DFT results

According to r2SCAN meta-GGA, Re on Al's site in α-Al2O3 in R-3c has a shortest Re–O bond length, q = +1 of 1.99 angstrom, an off-centre displacement of the Re atom at charge +1 of 0.02 angstrom, a shortest Re–O bond length, q = 0 of 2.02 angstrom, an off-centre displacement of the Re atom at charge 0 of 0.03 angstrom, a shortest Re–O bond length, q = -1 of 2.09 angstrom and an off-centre displacement of the Re atom at charge -1 of 0.10 angstrom.
At the r2SCAN meta-GGA level, Re on Zr's site in ZrO2 in Pca21 shows a shortest Re–O bond length, q = -1 of 2.03 angstrom, an off-centre displacement of the Re atom at charge -1 of 0.45 angstrom, a shortest Re–O bond length, q = -2 of 2.06 angstrom, an off-centre displacement of the Re atom at charge -2 of 0.59 angstrom, a shortest Re–O bond length, q = -3 of 2.07 angstrom and an off-centre displacement of the Re atom at charge -3 of 0.70 angstrom.